AlRh (#12)
functional: PBEsol
density of states within about 0.2 eV of the Fermi level: 0.525 states/eV per atom

LiMgLa₂Ru₂Si₄ (#21), +1.5% biaxial strain in the (001) plane
functional: HSE06
density of states within about 0.2 eV of the Fermi level: 0.547 states/eV per atom
energy relative to the unstrained cell: 4.600 meV/atom
mean in-plane stress, positive in tension: 2.648 GPa

NiAgCu₂ (#10), -1% biaxial strain in the (100) plane
functional: HSE12s
density of states within about 0.2 eV of the Fermi level: 0.280 states/eV per atom
mean Fermi velocity: 9.235 10⁵ m/s

AsTe (#225), -1% uniaxial strain along [001]
functional: PBEsol+SOC
density of states within about 0.2 eV of the Fermi level: 0.500 states/eV per atom
mean Fermi velocity: 15.15 10⁵ m/s
energy relative to the unstrained cell: 1.124 meV/atom
uniaxial stress, positive in tension: -1.479 GPa

RuCo₄Ni (#38)
functional: r2SCAN
density of states within about 0.2 eV of the Fermi level: 0.894 states/eV per atom
spin polarisation near the Fermi level: -35.15 %
largest spin moment on one atom: 1.893 μB

TaTi (P4/nmm), +3% biaxial strain in the (100) plane
functional: HSE06
density of states within about 0.2 eV of the Fermi level: 1.326 states/eV per atom
mean Fermi velocity: 4.426 10⁵ m/s

MoRu₆ (#12), -2.4% biaxial strain in the (001) plane
functional: r2SCAN
density of states within about 0.2 eV of the Fermi level: 0.979 states/eV per atom
energy relative to the unstrained cell: 29.02 meV/atom
mean in-plane stress, positive in tension: -14.48 GPa

hexagonal vanadium disilicide, +2% uniaxial strain along [0001]
functional: TPSS
density of states within about 0.2 eV of the Fermi level: 0.610 states/eV per atom

AsS₂ (#194)
functional: LDA (VWN)
density of states within about 0.2 eV of the Fermi level: 0.571 states/eV per atom

TaNiB (Cmcm)
functional: HSE06
density of states within about 0.2 eV of the Fermi level: 0.235 states/eV per atom

TaW₂S₆ (#8), -0.8% uniaxial strain along [010]
functional: GAM
density of states within about 0.2 eV of the Fermi level: 0.310 states/eV per atom

TaCoIr (#194)
functional: BEEF-vdW
density of states within about 0.2 eV of the Fermi level: 0.775 states/eV per atom

Ce2Ru2Al2C (C2/m)
functional: PBEsol
remark: doubtful
density of states within about 0.2 eV of the Fermi level: 1.779 states/eV per atom

IrAl2 (Fm-3m), -1% uniaxial strain along [111]
functional: WC
density of states within about 0.2 eV of the Fermi level: 0.417 states/eV per atom
mean Fermi velocity: 8.490 10⁵ m/s

CrB-type vanadium monoboride (#63)
functional: LDA
density of states within about 0.2 eV of the Fermi level: 0.311 states/eV per atom
mean Fermi velocity: 3.985 10⁵ m/s

Ti₃NiS₆ (#148)
functional: mBEEF
density of states within about 0.2 eV of the Fermi level: 0.338 states/eV per atom